First-principles data

Q: What does RPBE//r2SCAN+rVV10 give for the reaction O-SiI3* + NH3 → O-SiI2(NH2)* + HI (co-reactant's ligand exchange; following O-H* + SiI4 → O-SiI3* + HI; the grafted Si is bonded to one O of the surface) on α-cristobalite SiO2(101) with 4.9 single silanols per nm² (1.63 nm² cell) (remark: r2SCAN+rVV10 missed its lab check on barriers)?
A: The forward barrier from the adsorbed state is 0.58 eV, the energy of the transition state with respect to the infinitely separated reactants is 0.40 eV, the backward barrier from an intermediate is 0.55 eV and the overall activation energy (maximum energy increase from any state to any later state, including desorption) is 0.58 eV.

Q: What does HSE06-D3(BJ)//r2SCAN+rVV10 with a CCSD(T) cluster correction give for the etch step (*O)2(*SiCl)SiCl + Cl2(g) → (*O)2SiCl2 + *SiCl2 (Cl2 breaking the Si-Si dimer bond; O inserted in two of its back bonds) on (2×1)-reconstructed Si(100) surface with each dimer atom capped by a single Cl (simulation box with 1.18 nm² in-plane area) (remark: r2SCAN+rVV10 missed its lab check on barriers; a lower path may exist)?
A: The forward barrier from the adsorbed state is 1.21 eV, the ETS (relative to separated reactants) is 1.05 eV, the backward barrier is 3.97 eV and the largest energy rise from any state to a later one on the reaction profile (overall barrier) is 1.21 eV.

Q: What does rev-vdW-DF2//r2SCAN+rVV10 give for the etch step (*Ge)2(*GeH)Ge• + NF3(g) → (*Ge)2(*GeH)GeF + NF2(g) (the dangling bond taking F from NF3) on (2×1)-reconstructed Ge(100) surface with each dimer atom capped by a single H (simulation box with 1.28 nm² in-plane area) (remark: r2SCAN+rVV10 missed its lab check on barriers; semilocal DFT tends to lower or remove radicals' barriers)?
A: The forward barrier from the adsorbed state is 0.06 eV, the ETS (relative to separated reactants) is -0.08 eV, the reverse barrier from the adsorbed products is 2.09 eV and the overall activation energy (maximum energy rise from any state to any later state, desorption included) is 0.13 eV.

Task: estimate the r2SCAN+rVV10 result for the reaction N-Ta(NMe2)4* + NH3 + NH3 → N-Ta(NH2)(NMe2)3* + HNMe2 + NH3 (co-reactant's ligand exchange; following N-H* + Ta(NMe2)5 → N-Ta(NMe2)4* + HNMe2; the grafted Ta is bonded to one NH of the surface) on β-Si3N4(0001) terminated with 6.0 NH2 and 6.0 NH groups per nm² (simulation box cross-sectional area: 1.50 nm2) (remark: this method missed its lab check on barriers).
Answer: forward barrier from the adsorbed state 0.87 eV, energy of the transition state with respect to the infinitely separated reactants 0.38 eV, reverse barrier from the adsorbed products 1.13 eV and overall activation energy (maximum energy increase from any state to any later state, including desorption) 0.87 eV